{"formula": "Pt2AuZn2", "sg": "P4/mbm", "xc": "r²SCAN", "Re(ε) at 633 nm": -8.2, "imaginary permittivity ε″ at 633 nm": 14}
{"formula": "Mn2N", "sg": "P42/mnm", "xc": "r²SCAN", "PDOS(EF) of manganese 3d orbitals per eV per atom of Mn": 0.32, "PDOS(EF) of nitrogen 2p orbitals per eV per atom of N": 0.079}
{"formula": "HfSnO4", "sg": "Cmmm, orthorhombic", "xc": "r²SCAN", "shear modulus of elasticity [GPa]": 104, "Young modulus [GPa]": 268, "Poisson's ratio σ": 0.29, "theoretical density [g/cm3]": 8.09, "bulk modulus under hydrostatic loading [GPa]": 213, "elastic anisotropy (universal index)": 1.7}
{"formula": "Ca4PdAgAu2", "sg": "R-3m, rhombohedral", "xc": "r²SCAN", "ρλ figure of merit along the worst transport axis [×10⁻¹⁶ Ω m²]": 11.8}
{"formula": "Sr2CoIr", "sg": "R3m", "xc": "r²SCAN+rVV10", "incompressibility [GPa]": 36}
{"formula": "YbAuIn2", "sg": "Cmcm, orthorhombic", "xc": "r²SCAN", "average Bader volume of Yb [Å³]": 17.9, "average Bader volume of Au [Å³]": 27.2, "average Bader volume of In [Å³]": 23.8}
{"formula": "Ca2Rh4ZnSb3", "sg": "P-4m2, tetragonal", "xc": "r²SCAN", "L*": 78, "a* value": 0.00, "CIELAB b*": 5, "C* value in CIELAB color space": 5}
{"formula": "Y2Pt9Zn", "sg": "P4/mmm", "xc": "r²SCAN", "imaginary part of the interband dielectric function at 3 eV": 16, "imaginary part of the interband dielectric function at 5 eV": 9.4}
{"formula": "Sn3(PO4)F3", "sg": "R3, rhombohedral", "xc": "r²SCAN", "E(VB) − E(VB−1) [eV]": 0.00}
{"formula": "CeNiSi2", "sg": "Cmcm, orthorhombic", "xc": "r²SCAN", "main component Vzz of the EFG tensor at Ni [×10²¹ V/m²]": 0.55, "EFG asymmetry (Ni)": 0.28, "abs(CQ) for Ni [MHz]": 2.17, "highest-frequency Ni NQR line [MHz]": 1.10}
{"formula": "YSc2RhGa3Ge2", "sg": "Amm2", "xc": "r²SCAN", "mean interband ε″ (800–2500 nm)": 17}
{"formula": "GdOI", "sg": "P4/nmm, tetragonal", "xc": "r²SCAN+rVV10", "Néel transition temperature [K]": 2.6, "T_ord (mean field) [K]": 12, "θCW [K]": -28, "total magnon bandwidth W_mag [meV]": 0.89, "maximum magnon propagation speed [km/s]": 0.20}